{"formula": "MnFe5Pd3Ni3", "sg": "Cm", "case": "neutral Mn-on-Ni antisite (site 2 of 3), 36-atom cell", "xc": "r2SCAN", "remark": "doubtful", "net spin magnetic moment per cell [Bohr magnetons]": 68.58}
{"formula": "orthorhombic MgN2Si", "sg": "No. 33", "case": "substitutional vanadium on the Si site, 1 in every 8 substituted", "xc": "r²SCAN+SOC", "net spin magnetic moment per cell [Bohr magnetons]": 1, "maximum atom-resolved spin moment [Bohr magnetons]": 0.953, "maximum absolute local orbital moment [Bohr magnetons]": 0.014}
{"formula": "K2NaInBr4", "sg": "P2/m", "case": "neutral Na vacancy, 32-atom cell", "xc": "r²SCAN+D3(BJ)", "net spin magnetic moment per cell [Bohr magnetons]": 1, "maximum atom-resolved spin moment [Bohr magnetons]": 0.096}
{"formula": "EuGeHgSe4", "sg": "No. 40", "case": "point defect Al_Ge, 1 in every 4 substituted", "xc": "PBEsol", "net spin magnetic moment per cell [Bohr magnetons]": 27, "maximum atom-resolved spin moment [Bohr magnetons]": 6.705}
{"formula": "S2Zr", "case": "substitutional vanadium on the Zr site in a sheet, 25% V doping", "xc": "HLE16", "net spin magnetic moment per cell [Bohr magnetons]": 1, "maximum atom-resolved spin moment [Bohr magnetons]": 2.020}
{"formula": "AsP", "case": "point defect Ge_As in a sheet, 25% Ge doping", "xc": "LDA", "remark": "doubtful", "net spin magnetic moment per cell [Bohr magnetons]": 0.440, "maximum atom-resolved spin moment [Bohr magnetons]": 0.060}
{"formula": "AsCaMgPSr", "sg": "No. 36", "case": "point defect Si_P, 1 in every 6 substituted", "xc": "PBEsol", "remark": "doubtful: the moment doesn't fit the electron count, so bands are partly filled on this k-mesh", "net spin magnetic moment per cell [Bohr magnetons]": 0.789, "maximum atom-resolved spin moment [Bohr magnetons]": 0.199}
{"formula": "Hf2ZrSiC4", "sg": "P3m1", "case": "In substituting for Si, 1 in 4", "xc": "PBEsol", "remark": "doubtful", "net spin magnetic moment per cell [Bohr magnetons]": 0.268, "maximum atom-resolved spin moment [Bohr magnetons]": 0.039}
{"formula": "ordered In0.25Ga0.75N", "sg": "No. 115", "case": "neutral point defect V_In, 32-atom simulation cell", "xc": "PBEsol+D3(BJ)", "net spin magnetic moment per cell [Bohr magnetons]": 2.962, "maximum atom-resolved spin moment [Bohr magnetons]": 0.446}
{"formula": "zinc-blende AlAs", "case": "point defect Nb_Al, 1 in every 27 substituted", "xc": "TPSSh", "net spin magnetic moment per cell [Bohr magnetons]": 2, "maximum atom-resolved spin moment [Bohr magnetons]": 1.291}
{"formula": "3C-SiC", "sg": "F-43m", "case": "W substituting for Si, 1 in 27", "xc": "r2SCAN", "remark": "doubtful: the moment doesn't fit the electron count, so bands are partly filled on this k-mesh", "net spin magnetic moment per cell [Bohr magnetons]": 1.846, "maximum atom-resolved spin moment [Bohr magnetons]": 0.870}
{"formula": "alpha-Ge3N4", "case": "point defect Co_Ge (site 1 of 2), 1 in every 12 substituted", "xc": "GAM", "net spin magnetic moment per cell [Bohr magnetons]": 5, "maximum atom-resolved spin moment [Bohr magnetons]": 2.837}
{"formula": "hcp Ni", "sg": "No. 194", "case": "point defect Zn_Ni, 1 in every 36 substituted", "xc": "r²SCAN+rVV10", "remark": "doubtful", "net spin magnetic moment per cell [Bohr magnetons]": 22.71}
{"formula": "Ge-III", "case": "point defect Re_Ge (site 1 of 2), 1 in every 48 substituted", "xc": "revTPSS", "net spin magnetic moment per cell [Bohr magnetons]": 0.999, "maximum atom-resolved spin moment [Bohr magnetons]": 0.754}
{"formula": "Na2MgC2O6", "sg": "R-3", "case": "B substituting for C, 1 in 8", "xc": "PBEsol", "net spin magnetic moment per cell [Bohr magnetons]": 1, "maximum atom-resolved spin moment [Bohr magnetons]": 0.225}
{"formula": "Cl4Cu2KLi", "sg": "No. 23", "case": "neutral point defect V_Cl, 32-atom simulation cell", "xc": "r²SCAN+D3(BJ)", "net spin magnetic moment per cell [Bohr magnetons]": 1}
{"formula": "Si11Sn", "sg": "No. 6", "case": "neutral point defect V_Si (site 8 of 11), 24-atom simulation cell", "xc": "WC", "remark": "doubtful", "net spin magnetic moment per cell [Bohr magnetons]": 0.060}
{"formula": "Pb3Hf2SnO9", "sg": "P3m1", "case": "neutral Hf vacancy (site 2 of 2), 30-atom cell", "xc": "TPSS", "remark": "doubtful: the moment doesn't fit the electron count, so bands are partly filled on this k-mesh", "net spin magnetic moment per cell [Bohr magnetons]": 2.125, "maximum atom-resolved spin moment [Bohr magnetons]": 0.674}
{"formula": "Mg2O4Si", "sg": "No. 164", "case": "point defect Zn_Si, 1 in every 6 substituted", "xc": "r²SCAN+rVV10", "net spin magnetic moment per cell [Bohr magnetons]": 2, "maximum atom-resolved spin moment [Bohr magnetons]": 0.479}
{"formula": "AlAs3Ga5Sb3", "sg": "No. 6", "case": "point defect Fe_Ga (site 3 of 5), 1 in every 10 substituted", "xc": "r²SCAN0", "remark": "doubtful: a missing or small moment may come from starting with too little spin, or none", "net spin magnetic moment per cell [Bohr magnetons]": 3, "maximum atom-resolved spin moment [Bohr magnetons]": 3.268}
{"formula": "O4SnSr2", "sg": "No. 138", "case": "point defect As_Sn, 1 in every 4 substituted", "xc": "r2SCAN", "remark": "doubtful", "net spin magnetic moment per cell [Bohr magnetons]": 0.111, "maximum atom-resolved spin moment [Bohr magnetons]": 0.023}
{"formula": "juangodoyite C2CuNa2O6", "case": "point defect Mg_Na, 1 in every 8 substituted", "xc": "PBEsol", "remark": "doubtful", "net spin magnetic moment per cell [Bohr magnetons]": 3}
{"formula": "CsNa2S4Ta", "sg": "No. 121", "case": "point defect Pb_Na, 1 in every 8 substituted", "xc": "PBEsol", "net spin magnetic moment per cell [Bohr magnetons]": 1, "maximum atom-resolved spin moment [Bohr magnetons]": 0.242}
{"formula": "NaNbO3", "sg": "No. 161", "case": "point defect Hg_Na, 1 in every 8 substituted", "xc": "LDA", "net spin magnetic moment per cell [Bohr magnetons]": 0.977, "maximum atom-resolved spin moment [Bohr magnetons]": 0.395}